formula, symmetry, system, functional, remark, result, measured
Cu3Au-type Pt3Pb, -, -, PET-OMat-S (machine-learned potential), -, incompressibility 173 GPa, -
wolframite-type ScNbO4, P2/c, "Re at the Nb position, doped with 12.5% rhenium", HSE06, -, length of lattice vector a 4.798 Å; b-axis lattice constant 5.666 Å; lattice parameter c 5.100 Å; mean distance between the dopant and its 6 nearest neighbours 1.965 Å; relative variation of the volume per atom -0.053 %, -
Ta2Co3Sn, P63/mmc, "(10-10) facet, 12.9-Å-thick slab", r²SCAN+rVV10, -, specific surface energy 3.29 J/m2, -
PdCo2Ta4Se12, -, isolated sheet, TM, -, vacuum work function 5.09 eV, -
Ga4SnSb2Se, I-42m, "As at the Sb position, 1/10 substitution", HSE06, -, length of lattice vector a 6.042 Å; lattice parameter c 12.13 Å; mean distance between the dopant and its 4 nearest neighbours 2.494 Å; relative variation of the volume per atom -1.149 %, -
BaCa4TeSe4, C2/m, -, PET-OMAD-S (machine-learned potential), -, incompressibility 44 GPa, -
Zr2Nb, P4/nmm, -, SG4, -, D(E) averaged from about 0.4 eV below to about 0.4 eV above EF 1.472 states/eV per atom, -
BaZn3P3, Pm-3n, "neutral P monovacancy, 28-atom supercell, referenced to the pure elements", BEEF-vdW, doubtful: it includes the strain energy of another functional's geometry, E_form 0.89 eV, -
NiB, Pnma, "(0 0 1) facet, 11.8-Å-thick slab", BEEF-vdW, -, D(E) averaged from about 0.2 eV below to about 0.2 eV above EF 0.415 states/eV per atom, -
NbPdGa, I4mm, "(1 1 0) facet, 10.2-Å-thick slab", r²SCAN, -, D(E) averaged from about 0.2 eV below to about 0.2 eV above EF 0.567 states/eV per atom, -
In3Ga3Al2P8, P-4, "neutral P-on-Ga antisite defect (site 2 of 2), supercell size: 32 atoms", r²SCAN+D3(BJ), doubtful, theoretical largest eigenvalue gap in the neighborhood of the Fermi level 0.616 eV, -
MgBe2Se3, Cc, "(0 1 0) facet, 5.8-Å-thick slab", LDA, -, ionisation energy 5.92 eV, -
Nb3Rh7, C2/m, "(1 0 0) facet, 6.9-Å-thick slab", r²SCAN, -, specific surface energy 2.48 J/m2, -
Ca3Pd2Ag7, R-3m, -, PBEsol, -, incompressibility 83 GPa, -
Ti2Se3, P21/m, "(0 1 0) facet, 3.5-Å-thick slab", r²SCAN+D3(BJ), -, vacuum work function 4.93 eV, -
Ta3MnRu2, P4/mmm, -, PBEsol, -, minimum optical phonon frequency ω_min at the Γ point (imaginary modes negative) 65.95 cm-1, -
BaCa3Rh8In4, R-3m, -, PBEsol, -, cell volume per atom 22.9 Å³/atom, -
Ga8TeSe4S3, P3m1, "neutral Se vacancy (site 2 of 4), 48-atom cell", HSE06+D3(BJ), -, theoretical largest eigenvalue gap in the neighborhood of the Fermi level 0.321 eV; theoretical E_gap (HOMO-LUMO) 0.321 eV, -
monoclinic GdNbO4, -, "(0 1 0) facet, 5.5-Å-thick slab", PBEsol+SOC, -, CBM depth below vacuum 4.49 eV, -
W2MoVTe8, P3m1, "Bi at the Te position (site 3 of 8), 1/24 substitution", SevenNet-l3i5 (machine-learned potential), doubtful: it includes the strain energy of another functional's geometry, substitutional energy 1.22 eV, -
beta-MoGe2, -, -, HSE12s, -, D(E) averaged from about 0.4 eV below to about 0.4 eV above EF 0.103 states/eV per atom, -
La4Ce2CoSn2, Amm2, -, PBEsol, -, D(E) averaged from about 0.4 eV below to about 0.4 eV above EF 2.696 states/eV per atom; spin polarization around the Fermi energy 39.66 %; largest on-site spin moment 0.754 Bohr magnetons, -
LaAl2Si2, P-3m1, "neutral N at an interstitial site, 45-atom supercell, referenced to the pure elements", HSE06, doubtful: it includes the strain energy of another functional's geometry, E_form -0.58 eV, -
Nb2Cr3Al, R-3m, "In at the Al position, 1/4 substitution", PET-OMat-S (machine-learned potential), -, substitutional energy 1.79 eV, -
YAlSi, I41md, "(1 1 0) facet, 4.3-Å-thick slab", LDA, -, specific surface energy 1.37 J/m2, -
CoAgCu, C2/m, "(0 0 1) facet, 13.5-Å-thick slab", r²SCAN, -, vacuum work function 4.07 eV, -
InGa3P2As2, P-4m2, "neutral Ga-on-In antisite, 32-atom cell", r²SCAN, -, mean radial shift ⟨Δr⟩ of the defect's first neighbours (negative if inward) -0.133 Å; largest displacement of a host atom 0.134 Å, -
Al5P2As2Sb, Cm, "(0 1 0) facet, 6.0-Å-thick slab", BEEF-vdW, -, ionisation energy 5.59 eV, -
V7Co6, R-3m, "(10-11) facet, 11.9-Å-thick slab", r²SCAN+rVV10, -, D(E) averaged from about 0.2 eV below to about 0.2 eV above EF 1.327 states/eV per atom, -
LiPtSn, F-43m, -, HSE06, -, D(E) averaged from about 0.4 eV below to about 0.4 eV above EF 0.404 states/eV per atom, -
MnNi3, P63/mmc, "Co substituting for Mn, 1 in 6", OFR2, -, D(E) averaged from about 0.4 eV below to about 0.4 eV above EF 0.938 states/eV per atom; spin polarization around the Fermi energy -28.98 %; total spin moment ms of the cell 30.43 Bohr magnetons; largest on-site spin moment 3.450 Bohr magnetons, -
CrSi2, Fddd, -, LAK, doubtful: the gap is so narrow that the bands may be inverted, direction-averaged hole mass mh (harmonic mean) 1.161 m_0, "CrSi2 (C40, P6222): hole mass = 5 m_e (density-of-states, approximate)"